First-principles data

rev-vdW-DF2 gives the elementary step Al(N(CH3)2)3* + ScI3* → Al(N(CH3)2)3I* + ScI2* on Al3Sc(111) with mixed Al/Sc termination (remark: this method puts whole depositions too far uphill) a reaction energy with each species adsorbed separately of 0.95 eV.
HSE06+rVV10 on r2SCAN+rVV10 geometries gives single Zn atom on free-standing ML 1H-WS2 with an in-plane S divacancy, both vacancies in the top face at adjacent sites (remark: not checked against measurements; assumes that the spin changes freely) an Ea for penetration of the sheet from above, from the landing site of 4.11 eV and a penetration barrier from below, relative to the landing site of 3.48 eV.
DFT (r2SCAN) gives a N–Te defect pair (N_Si–Te_Si) in c-elemental silicon (defect charge +1, point group C3v) an average N–Si bond length (3 bonds of the defect N, 64-site supercell, single k-point) of 1.841 Å and a total spin moment m_spin of 0 Bohr magnetons.
RPBE gives Pd migration by the vacancy mechanism in Cu (Fm-3m) (path: the lowest for long-range travel, on Cu's site, paired with a vacancy of Cu) (remark: a rival form or path lies close; the same calculation in PBEsol missed its lab check) a ΔVm (> 0 if the migration barrier rises under compression) of 1.2 Å³, a dE_m/dε for in-plane biaxial strain, (111) plane (ε > 0 in tension, min. over orientations) of -32 meV/%, a strain derivative of the migration barrier for biaxial strain in the (111) plane (tensile positive), maximum over orientations of 7 meV/%, a minimum strain derivative of the migration barrier over orientations, uniaxial stress along [100] (tensile strain positive) of -57 meV/% and a max. dE_m/dε over orientations (uniaxial stress ∥ [100], tensile ε > 0) of 26 meV/%.
ωB97X-D3(BJ) predicts that gaseous TiCl4(OH2)⁺ (doublet, cation of: aquatetrachlorotitanium) has a highest Hirshfeld spin population among the chlorine atoms of 0.52 and a Hirshfeld spin population on the aqua ligand of 0.0.
PBEsol ΔSCF on r2SCAN+rVV10 geometries predicts that a Cl atom (bonded to 2 Hf of the surface) of reacted BCl3 (split into BCl2 (on Hf and O) and Cl (on Hf)) on bare, unpassivated (001) surface of the monoclinic polymorph of HfO2 (surface coverage 0.95 nm⁻²) (remark: not checked against measurements; the surface is metastable, as it has a lower form; other products may be lower) has a Cl 2p3/2 binding energy shift relative to Cl bonded to B in gas-phase BCl3 of -2.63 eV.
rev-vdW-DF2 predicts that the SiF2 adsorbate on a Ni/Si-terminated NiSi(010) slab (bulk axes b < a < c) (remark: some starts fell apart, so it may be short-lived) has a ΔZPE of adsorption of 0.06 eV, a sum of net atomic Bader charges over the adsorbate of -0.12 e, a work-function difference between the surface with and without the adsorbate, one adsorbate per 1.16 nm² of 0.33 eV and a harmonic ν_max of the adsorbate of 852 cm⁻¹.
DFT (r2SCAN) gives Cu substituting for Ru at the Σ9 (221)[1-10] symmetric tilt grain boundary in CsCl-type RuAl (1.25 solute atoms per nm²) (remark: not checked against measurements) an E_seg (best site, relative to the matching site in bulk RuAl, negative if bound) of -0.18 eV.
LAK ΔSCF on r2SCAN geometries gives an O atom (neighbours Ga at 1.87 Å (which has 4 O), Ga at 1.92 Å (5 O), In at 2.09 Å (5 O); 2.91 Å from the defect) at an O vacancy (charge 0; the missing O was bonded to 2 In and 1 Ga; nearest metals In at 1.4 Å, Ga at 1.7 Å, In at 2.2 Å, Ga at 3.7 Å and Ga at 3.7 Å) in non-crystalline InGaZnO4 (remark: not checked against measurements; a learned potential made the glass) an O 1s core-level binding energy shift relative to the O average in the defect-free film of 0.09 eV.
r2SCAN+rVV10 predicts that one HF molecule in organosilicate glass (SiCOH) with one methyl group to three Si (modelled as Si30C10O55H30) (at one cell's bottleneck, in a ring of 10 Si and 10 O atoms, centred 2.62 Å from the nearest atom of the undisturbed glass, closest contact H to H 2.14 Å, at the transition state) (remark: the glass is a bond-switching model) has a rigid-host harmonic ω_max of the guest of 3990 cm⁻¹, a 2nd highest harmonic frequency of the guest (host atoms fixed) of 350 cm⁻¹, a 3rd highest harmonic frequency of the guest (host atoms fixed) of 150 cm⁻¹, a 4th highest harmonic normal-mode frequency of the gas species with the glass network fixed of 140 cm⁻¹ and a 5th highest harmonic normal-mode frequency of the gas species with the glass network fixed of 40 cm⁻¹.
rev-vdW-DF2//r2SCAN+rVV10 gives the reaction HfCl4 → HfCl3* + Cl* at a full inhibitor layer of aniline (bound by aniline → C6H6N* + H*; 4.5 per nm²), less one molecule per cell, on clean C54-TiSi2(001) surface (cell footprint 1.57 nm²) (remark: not checked against measurements; from a constrained structure, not a true saddle; the inhibitors move aside, over an unknown barrier; the slab has a lower form; the top may be a constrained point on the way into the layer) a transition-state energy referenced to the reactants at infinite separation of 0.05 eV and a shift of the transition-state energy by the inhibitor, inhibited less uninhibited surface, each at its best site of 3.27 eV.
DFT (PBEsol) predicts that the bcc W Σ5 (310)[001] symmetrical tilt grain boundary containing F (solute coverage of 1.26 nm⁻²) (remark: the same calculation in r2SCAN missed its lab check) has an E_seg at the most stable site (reference: most stable site in bulk W, negative = bound) of -2.78 eV.